clean Ir(111), surface Ir atom (bonded to 9 Ir, and to C of the adsorbate; 0.2 Å above the adsorbate-free surface's top heavy atom) beside intact adsorbed CO, areal coverage of 0.98 per square nanometer
functional: PBEsol ΔSCF on r2SCAN+rVV10 geometries
Ir 4f7/2 XPS peak position on a Fermi-referenced binding-energy scale calibrated with one measured line: 61.01 eV
Ir 4f7/2 core-level shift with respect to the substrate line: 0.20 eV